First-principles data

We ran PBEsol on AlB2-type NbB$_2$ in P6/mmm, No. 191 (2 GPa) and found that its resistivity times mean free path, ρλ (in the basal plane) is 6.170 10⁻¹⁶ Ω m² and its resistivity times mean free path, ρλ (along c) is 5.718 10⁻¹⁶ Ω m².
When alpha-Ti in P63/mmc (at 6 GPa) is calculated with r²SCAN, the resistivity times mean free path, ρλ (in the basal plane) is 12.69 10⁻¹⁶ Ω m² and the resistivity times mean free path, ρλ (along c) is 10.03 10⁻¹⁶ Ω m².
When W in Im-3m (-2% biaxial strain in the (001) plane) is calculated with LDA, the resistivity times mean free path, ρλ (in the basal plane) is 6.991 10⁻¹⁶ Ω m² and the resistivity times mean free path, ρλ (along c) is 7.219 10⁻¹⁶ Ω m².
When Nb in Im-3m (+1.5% biaxial strain in the (001) plane) is calculated with LAK, the resistivity times mean free path, ρλ (in the basal plane) is 4.424 10⁻¹⁶ Ω m², the resistivity times mean free path, ρλ (along c) is 4.252 10⁻¹⁶ Ω m² and the mean in-plane stress, positive in tension is 2.983 GPa.
When Pd (-1.2% axial strain in the [001] direction) is calculated with r²SCAN, the resistivity times mean free path, ρλ (in the basal plane) is 4.394 10⁻¹⁶ Ω m², the resistivity times mean free path, ρλ (along c) is 4.427 10⁻¹⁶ Ω m², the energy relative to the unstrained cell is 0.366 meV/atom and the uniaxial stress, positive in tension is -0.703 GPa.
We ran r²SCAN on WNbC$_2$ in P-6m2, No. 187 (in the unit cell of TaNbC$_2$) and found that its resistivity times mean free path, ρλ (in the basal plane) is 8.420 10⁻¹⁶ Ω m² and its resistivity times mean free path, ρλ (along c) is 41.42 10⁻¹⁶ Ω m².
When MoZr$_2$C$_2$N in P3m1, No. 156 is calculated with r²SCAN, the resistivity times mean free path, ρλ (in the basal plane) is 14.42 10⁻¹⁶ Ω m², the resistivity times mean free path, ρλ (along c) is 33.42 10⁻¹⁶ Ω m², the Poisson's ratio (Hill average) is 0.238, the longitudinal speed of sound in a polycrystal is 8.066 km/s, the transverse speed of sound in a polycrystal is 4.729 km/s and the elastic Debye temperature is 684.1 K.
We ran PBEsol on δ-TiCu in P4/mmm and found that its resistivity times mean free path, ρλ (in the basal plane) is 4.694 10⁻¹⁶ Ω m² and its resistivity times mean free path, ρλ (along c) is 7.138 10⁻¹⁶ Ω m².
We ran r²SCAN on LaCu$_2$ in P6/mmm, No. 191 (ε = +2.4% along [0001], all other strain components zero) and found that its resistivity times mean free path, ρλ (in the basal plane) is 10.12 10⁻¹⁶ Ω m², its resistivity times mean free path, ρλ (along c) is 16.11 10⁻¹⁶ Ω m², its energy relative to the unstrained cell is 2.688 meV/atom and its uniaxial stress, positive in tension is 1.825 GPa.
When LiPd in P-6m2 is calculated with PBEsol, the resistivity times mean free path, ρλ (in the basal plane) is 7.678 10⁻¹⁶ Ω m² and the resistivity times mean free path, ρλ (along c) is 32.19 10⁻¹⁶ Ω m².
We ran r²SCAN on AlB2-type ScB$_2$ and found that its resistivity times mean free path, ρλ (in the basal plane) is 9.950 10⁻¹⁶ Ω m² and its resistivity times mean free path, ρλ (along c) is 12.28 10⁻¹⁶ Ω m².
When TiVC$_2$ in P4/mmm, No. 123 (in the unit cell of TiNbC$_2$) is calculated with PBEsol, the resistivity times mean free path, ρλ (in the basal plane) is 11.13 10⁻¹⁶ Ω m² and the resistivity times mean free path, ρλ (along c) is 8.647 10⁻¹⁶ Ω m².
When rock-salt TaC in Fm-3m, No. 225 (ε = +3.6% along [001], all other strain components zero) is calculated with r²SCAN, the resistivity times mean free path, ρλ (in the basal plane) is 7.077 10⁻¹⁶ Ω m², the resistivity times mean free path, ρλ (along c) is 7.463 10⁻¹⁶ Ω m², the energy relative to the unstrained cell is 27.88 meV/atom and the uniaxial stress, positive in tension is 21.62 GPa.
We ran revPBE on Ca$_2$N in R-3m, No. 166 ((0001)-plane biaxial strain: +1.5%) and found that its resistivity times mean free path, ρλ (in the basal plane) is 22.63 10⁻¹⁶ Ω m², its resistivity times mean free path, ρλ (along c) is 302.4 10⁻¹⁶ Ω m², its energy relative to the unstrained cell is 4.437 meV/atom and its mean in-plane stress, positive in tension is 1.893 GPa.
When W2Ta in I4/mmm is calculated with r²SCAN, the resistivity times mean free path, ρλ (in the basal plane) is 9.594 10⁻¹⁶ Ω m² and the resistivity times mean free path, ρλ (along c) is 11.60 10⁻¹⁶ Ω m².
When Mo2ZrCN2 in P3m1 is calculated with PBEsol, the resistivity times mean free path, ρλ (in the basal plane) is 7.104 10⁻¹⁶ Ω m², the resistivity times mean free path, ρλ (along c) is 20.68 10⁻¹⁶ Ω m², the Poisson's ratio (Hill average) is 0.334, the longitudinal speed of sound in a polycrystal is 7.412 km/s, the transverse speed of sound in a polycrystal is 3.702 km/s and the elastic Debye temperature is 562.1 K.
We ran r²SCAN on NbVB in P3m1 (on the lattice of NbVC) and found that its resistivity times mean free path, ρλ (in the basal plane) is 7.934 10⁻¹⁶ Ω m² and its resistivity times mean free path, ρλ (along c) is 15.26 10⁻¹⁶ Ω m².
We ran PBE on β-LiAl ((001)-plane biaxial strain: +1%) and found that its resistivity times mean free path, ρλ (in the basal plane) is 29.85 10⁻¹⁶ Ω m², its resistivity times mean free path, ρλ (along c) is 41.72 10⁻¹⁶ Ω m², its energy relative to the unstrained cell is 0.473 meV/atom and its mean in-plane stress, positive in tension is 0.511 GPa.
When delta-HfN (+3% axial strain in the [001] direction) is calculated with optB86b-vdW, the resistivity times mean free path, ρλ (in the basal plane) is 6.514 10⁻¹⁶ Ω m², the resistivity times mean free path, ρλ (along c) is 7.028 10⁻¹⁶ Ω m², the energy relative to the unstrained cell is 16.69 meV/atom and the uniaxial stress, positive in tension is 15.04 GPa.
We ran PBE on hcp Ag in P6$_3$/mmc, No. 194 and found that its resistivity times mean free path, ρλ (in the basal plane) is 8.475 10⁻¹⁶ Ω m² and its resistivity times mean free path, ρλ (along c) is 9.028 10⁻¹⁶ Ω m².
When infinite-layer CaCuO$_2$ (20 GPa) is calculated with r²SCAN, the resistivity times mean free path, ρλ (in the basal plane) is 11.29 10⁻¹⁶ Ω m² and the resistivity times mean free path, ρλ (along c) is 490.0 10⁻¹⁶ Ω m².
When γ-VH$_2$ (ε$_{biax}$ = -1.5% in the (001) plane, all other strains zero) is calculated with r²SCAN, the resistivity times mean free path, ρλ (in the basal plane) is 7.158 10⁻¹⁶ Ω m², the resistivity times mean free path, ρλ (along c) is 6.610 10⁻¹⁶ Ω m², the energy relative to the unstrained cell is 3.857 meV/atom and the mean in-plane stress, positive in tension is -6.964 GPa.
When NbRuCo2 in P4/mmm is calculated with r²SCAN, the resistivity times mean free path, ρλ (in the basal plane) is 7.595 10⁻¹⁶ Ω m² and the resistivity times mean free path, ρλ (along c) is 6.724 10⁻¹⁶ Ω m².
We ran r²SCAN on hcp Mg ((0001)-plane biaxial strain: +3%) and found that its resistivity times mean free path, ρλ (in the basal plane) is 10.91 10⁻¹⁶ Ω m², its resistivity times mean free path, ρλ (along c) is 10.93 10⁻¹⁶ Ω m² and its mean in-plane stress, positive in tension is 2.055 GPa.